DFT results

Formula  Symmetry  Case  Theory  Remark  Result
tetragonal AuPd₄  I4/mmm  -  EAM (force field)  doubtful: the cell is unstable against strain in DFT  elastic tensor component C11 171.2 GPa; elastic tensor component C12 193.1 GPa; elastic tensor component C13 163.2 GPa; elastic tensor component C33 184.9 GPa; elastic tensor component C44 62.54 GPa
orthorhombic MgIn₂  Cmmm  -  GGA-PBEsol  -  electrical resistivity at 300 K 9.1 μΩ·cm
α-SrSiO3  C2/c  -0.8% biaxial strain in the (100) plane  rigid-ion Morse (force field)  without LO-TO splitting  ω_max(Γ) 1017 cm⁻¹
tetragonal Ga₅PAs₄  I-4m2  lattice parameters set to In₅PAs₄ values  r2SCAN meta-GGA  without LO-TO splitting  ω_max(Γ) 276 cm⁻¹
γ-P₃N₅  -  pressurized to 4 GPa  HSE06+BSE  -  exciton binding energy (lowest direct state) 0.509 eV; n at 589 nm including e–h interaction 2.294
trigonal ZrSn₃S₇Se  P3m1  -  HSE06+D3(BJ)  -  lowest ω_opt(Γ) (< 0 if imaginary) 22.37 cm⁻¹
tetragonal TiRhPtIn  I-4m2  lattice parameters set to ScRhPtIn values  GGA-PBEsol  -  near-Fermi-level density of states (DOS, window half-width ≈ 0.2 eV) 0.843 states/eV per atom; ⟨vF⟩ 1.981 10⁵ m/s; free-carrier plasma energy averaged over all directions 2.352 eV; bare c-axis plasma frequency ωp,c 3.214 eV; (ρλ)_avg over directions 26.19 10⁻¹⁶ Ω m²; ρ0 × λ (∥ c) 17.09 10⁻¹⁶ Ω m²
2H-Ag  -  +2% biaxial strain parallel to (11-20)  HSEsol  without LO-TO splitting  ω_max(Γ) 162 cm⁻¹
AgPdAu6  I4/mmm  -  GGA-PBEsol  -  calculated VBM–CBM gap 0.00 eV
triclinic RbSnAlF₆  P1  -  HSE06 hybrid DFT  -  calculated smallest valence-to-conduction band gap at the same k-point 6.188 eV; harmonic mean of the directional hole effective masses 1.998 mₑ
InAlO2  Pna21  -  SevenNet-0 (machine-learned potential)  -  heat of formation -2.12 eV atom⁻¹
cubic TiTaMnPt  F-43m  -  MACE-MPA-0 (machine-learned potential)  doubtful: the cell is unstable against strain in DFT  speed of sound (longitudinal, polycrystalline) 3.771 km/s; polycrystalline transverse sound velocity 1.039 km/s; Debye temperature from elastic wave velocities 142.4 K
tetragonal SnGe₅  P-4m2  -  HSE06 hybrid DFT  -  volume 24.8 Å³/atom
tetragonal Cu₃AgCl₄  I-42m  -  HISS  -  elastic tensor component C13 39.90 GPa; elastic tensor component C33 48.37 GPa; elastic tensor component C44 11.42 GPa; Voigt-Reuss-Hill Poisson ratio ν_VRH 0.411
tetragonal MgCd₂ZnTe₄  P-42m  -  mBJ  -  calculated VBM–CBM gap 2.20 eV
monoclinic ZnTa₂O₆  C2  -  WC  -  heat of formation -2.70 eV atom⁻¹
Sr2RuH6  Fm-3m  -  HSE06 hybrid DFT  -  calculated smallest valence-to-conduction band gap at the same k-point 3.658 eV
Ti5NbN6  P-3m1  -  HISS  -  calculated VBM–CBM gap 0.00 eV
rhombohedral MgB₂SiO₆  R-3  -  TM  -  calculated smallest valence-to-conduction band gap at the same k-point 6.124 eV
hexagonal KIF₂  P6₃/mmc  -1.5% biaxial strain parallel to (10-10)  LDA+SOC  -  energy relative to the unstrained structure 1.200 meV per atom; mean in-plane stress (negative in compression) -0.562 GPa
monoclinic RuBr₃  C2/m  -  r²SCAN+rVV10  -  net spin moment 0.25 μB per atom
K2CaCd2Te4  C2/m  -  r2SCAN meta-GGA  -  a-axis length 17.19 angstrom; lattice constant b 4.560 angstrom; c-axis length 8.586 angstrom; mass per unit volume 4.477 g/cm3; mean nearest-neighbour (NN) spacing 3.033 angstrom; conventional-cell β 109.8 °
γ-Ba₄Ta₂O₉  P6₃/m  -  GGA-PBEsol  -  static k value 18.0
AgSiF6  P-1  -  HSE06 hybrid DFT  without LO-TO splitting  ω_max(Γ) 835 cm⁻¹
trigonal Al₆As₅N  P31m  -  PET-OMat-S+D3(BJ) (machine-learned potential)  -  speed of sound (longitudinal, polycrystalline) 6.129 km/s; polycrystalline transverse sound velocity 3.376 km/s; Debye temperature from elastic wave velocities 412.7 K
orthorhombic Ga₃AlNAs₃  Pmm2  -  MACE-MPA-0 (machine-learned potential)  -  lowest ω_opt(Γ) (< 0 if imaginary) 63.70 cm⁻¹
tetragonal Pd₃PtSi₂  I-42d  -  r2SCAN meta-GGA  -  mass per unit volume 10.29 g/cm3; mean nearest-neighbour (NN) spacing 2.458 angstrom; a-axis length 5.596 angstrom; c-axis length 11.76 angstrom; mean interatomic distance between platinum and its 10 nearest neighbouring atoms 2.691 angstrom; mean interatomic distance between palladium and its 10 nearest neighbouring atoms 2.694 angstrom
orthorhombic Cs₂MgCdAsP  I2₁2₁2₁  -  GGA-PBEsol  -  volume 29.3 Å³/atom
Ca3HfZr2Sb6  Cm  -  PET-MAD-S 1.6 (machine-learned potential)  -  heat of formation -0.91 eV atom⁻¹
trigonal Sc₂AlN₃  P-3m1  -1% biaxial strain parallel to (0001)  evGW0@PBEsol  -  calculated smallest valence-to-conduction band gap at the same k-point 3.064 eV
tetragonal FrGaO₂  I-42d  -  GGA-PBEsol  -  Debye temperature from elastic wave velocities 254.2 K
trigonal RbCaSbI₆  P312  -  SG4  -  lowest ω_opt(Γ) (< 0 if imaginary) 14.80 cm⁻¹; average high-frequency dielectric constant 3.900; zero-frequency electronic refractive index (directional average) 1.975; birefringence (ne − no) -0.239